First-principles data

compound & system & theory & remark & stable charge with the Fermi level at the VBM of monolayer WSe2 [e] & stable charge with the Fermi level at the CBM of monolayer WSe2 [e] \\
\hline
Se vacancy with added F near the interface of amorphous HfO2 on monolayer WSe2 & z = 1.6 Å into the WSe2 monolayer, with z = 0 at interface 1 & HISS & one site in one model; shallow levels aren't counted; includes a wider rearrangement of the stack; its depth differs with its charge & 1 & -2 \\